{"compound": "freestanding (011)-oriented Hf0.5Zr0.5O2 thin film 8 cation layers thick, cut from the ferroelectric orthorhombic Pca2_1 phase", "system": "spontaneous polarization along c, Hf/Zr/Hf/Zr plane sequence, top and bottom surfaces each with 1 NH3 added per 37 Å²", "method": "r2SCAN+rVV10", "remark": "not checked against measurements; it may have no barrier to the lower form; only metastable", "change from the bulk in the spacing between cation layers 1 and 2 (counted from the polarization's positive face) [%]": -18.9, "change from the bulk in the spacing between cation layers 2 and 3 (counted from the polarization's positive face) [%]": 11.0, "change from the bulk in the spacing between cation layers 3 and 4 (counted from the polarization's positive face) [%]": -3.8, "change from the bulk in the spacing between cation layers 4 and 5 (counted from the polarization's positive face) [%]": 6.3, "change from the bulk in the spacing between cation layers 5 and 6 (counted from the polarization's positive face) [%]": -6.0, "change from the bulk in the spacing between cation layers 6 and 7 (counted from the polarization's positive face) [%]": 8.0}
{"compound": "anatase TiO2 (100) (bulk I41/amd, free-standing slab, 8 cation layers)", "system": "zero adsorbate coverage", "method": "r2SCAN+rVV10", "remark": "this method missed its lab check", "change from the bulk in the spacing between cation layers 1 and 2 (counted from the surface, mean of both faces) [%]": -14.5, "change from the bulk in the spacing between cation layers 2 and 3 (counted from the surface, mean of both faces) [%]": 12.0, "change from the bulk in the spacing between cation layers 3 and 4 (counted from the surface, mean of both faces) [%]": -8.5, "change from the bulk in the spacing between cation layers 4 and 5 (counted from the surface, mean of both faces) [%]": 8.0}
{"compound": "freestanding (001)-oriented HfO2 thin film 6 cation layers thick, cut from the ferroelectric orthorhombic Pca2_1 phase", "system": "polar axis along c, 2 × (O → 2 F) per face per 26 Å² cell, face polarity as cut", "method": "r2SCAN+rVV10", "remark": "not checked against measurements; the film left that phase as it relaxed, and what it became depends on the search", "change from the bulk in the spacing between cation layers 1 and 2 (counted from the polarization's positive face) [%]": 11.6, "change from the bulk in the spacing between cation layers 2 and 3 (counted from the polarization's positive face) [%]": -8.4, "change from the bulk in the spacing between cation layers 3 and 4 (counted from the polarization's positive face) [%]": 12.0, "change from the bulk in the spacing between cation layers 4 and 5 (counted from the polarization's positive face) [%]": -8.4, "change from the bulk in the spacing between cation layers 5 and 6 (counted from the polarization's positive face) [%]": 11.6}
{"compound": "vacuum-separated ZrO2 (011) slab containing 8 cation planes and constructed from the antipolar orthorhombic structure (space group Pbca)", "system": "planes indexed using lattice constants 10.1, 5.3, 5.1 Å, after adsorption of 6 H2O on each face of the 74 Å² cell", "method": "r2SCAN+rVV10", "remark": "not checked against measurements", "change from the bulk in the spacing between cation layers 1 and 2 (counted from the surface, mean of both faces) [%]": -2.5, "change from the bulk in the spacing between cation layers 2 and 3 (counted from the surface, mean of both faces) [%]": 1.6, "change from the bulk in the spacing between cation layers 3 and 4 (counted from the surface, mean of both faces) [%]": -0.6, "change from the bulk in the spacing between cation layers 4 and 5 (counted from the surface, mean of both faces) [%]": 0.5}